DFT results

- tetragonal ordered HfZn<sub>0.5</sub>Cd<sub>0.5</sub> in P4/mmm, in the unit cell of Hf<sub>2</sub>ZnIn: MGGAC computed band gap 0.0 eV
- Pb5HgS6 in P-3m1: DFT (PBEsol) (remark: doubtful: the cell is unstable against strain in DFT) elastic constant C11 37.66 GPa, elastic constant C12 103.3 GPa, elastic constant C13 49.75 GPa, elastic constant C33 86.70 GPa, elastic constant C44 -47.54 GPa